## PtAl2 [Fm-3m], Cl on Pt's site
r²SCAN results
relaxation volume V_rel calculated with a supercell of 192 lattice sites: 14.6 Å^3
d_min(defect–Al): 2.87 angstrom
QTAIM charge of the Cl defect atom: -1.05 e

## the gas-phase dissociation Te(iPr)2 → Te(iPr) + iPr
CCSD(T)//ωB97X-D3(BJ) results
remark: not checked against measurements; a structure keeps a stray imaginary mode
bond dissociation energy at 0 K: 2.10 eV

## SiPh(OMe)3 adsorbed on α-cristobalite SiO2(101) with 2.4 OSiMe3 and 2.4 OH per nm², adsorbed as the whole molecule, 0.61 per square nanometre
r2SCAN+rVV10 results
remark: one of several forms of this termination
surface distortion energy: 0.24 eV
energy cost of distorting the adsorbate from its free geometry to its adsorbed geometry: 0.09 eV
interaction energy of the deformed adsorbate and surface: -1.19 eV
E_ads,nl (nonlocal dispersion part of the adsorption energy): -0.64 eV

## T-phase (P42/nmc) ZrO2 (101) film with 5 layers of metal ions and vacuum on both sides, top and bottom surfaces each with 1 HF added per 45 Å², Miller indices of the 3.6 × 3.6 × 5.2 Å cell
r2SCAN+rVV10 results
remark: not checked against measurements; sensitive to the arrangement of H; the k-mesh can miss a band edge
average ionization potential of the two surfaces: 7.62 eV
electron affinity referenced to the mean vacuum level of the two surfaces: 3.08 eV
calculated E_g (counting any surface states): 4.54 eV

## Te at the Σ5 (310)[001] symmetric tilt grain boundary in fcc Ag, substituting for Ag 2.4 Å from the boundary plane, one solute atom per 1.07 nm²
r²SCAN results
remark: this method missed its lab check
energy of the segregated solute minus that of the solute on a substitutional site in bulk Ag: -0.27 eV

## hydroxylated m-HfO2(-111) with terminal and bridging OH coverages of 2.3 and 2.3 nm⁻², surface O atom (bonded to 2 Hf, and to Hf of the adsorbate; 0.6 Å below the adsorbate-free surface's top heavy atom) beside the adsorbed product of the step O-H* + O-Hf(MeCp)2(OMe)* → (O)2Hf(MeCp)2* + MeOH (earlier: Hf(MeCp)2Me(OMe) binds at O-H and loses Me as CH4), surface concentration Γ = 0.76 nm⁻²
r2SCAN on r2SCAN+rVV10 geometries results
remark: the product may have lower forms
net Bader charge of the oxygen atom in the ground state: -1.31 e
Bader atomic charge q(O) in the core-hole final state, hole charge counted: -0.80 e

## amorphous In-Ga-Zn oxide (In:Ga:Zn = 5:1:3), O atom (neighbours Zn at 1.89 Å (which has 4 O), Zn at 1.98 Å (4 O), In at 2.08 Å (6 O), In at 2.32 Å (6 O)), defect-free, quenched sample 3
LAK ΔSCF on r2SCAN geometries results
remark: not checked against measurements; a learned potential made the glass
ΔBE(O 1s) relative to the O mean in the defect-free film: -0.17 eV

## β-Si3N4(0001) substrate with 6.0 OH sites/nm² and 6.0 NH sites/nm², ordered monolayer of the silanetriol C4H12O3Si (O-H* + R-Si(OH)3 → O-Si(OH)2R* + H2O, R = butyl), molecular coverage 4 nm⁻², 2 per periodic cell
BEEF-vdW on rev-vdW-DF2 geometries results
remark: not checked against measurements; the silanes aren't cross-linked
energy change per molecule on reaction of the gas with the uncoated surface (negative if energy is released): -0.47 eV